Simulation summary

Task: estimate the PBEsol+DMFT at 600 K with a fixed double counting result for CaYTiNbO6 [Cc] (double counting: fixed, bands: pbesol, kelvin: 600).
Answer: magnetic ions' share of the states at the poorer edge of the gap by DMFT, taken as 0 if there is no gap or a wide band sets it 0.00 %

Task: estimate the r²SCAN result for Al3NbO6 [No. 12].
Answer: net magnetic moment 0.0 μB per atom

Task: estimate the r²SCAN+rVV10 result for GeHfInNaTe6 [No. 5] (without spin polarization).
Answer: density 5.76 g/cm³ and cohesive energy 3.44 eV/atom

Q: What does PBEsol+DMFT at 600 K with a fixed double counting give for K3LiMgTe9Ti4 [No. 156] (double counting: fixed, kelvin: 600)?
A: The magnetic ions' share of the states at the poorer edge of the gap by DMFT, taken as 0 if there is no gap or a wide band sets it is 0.00 %.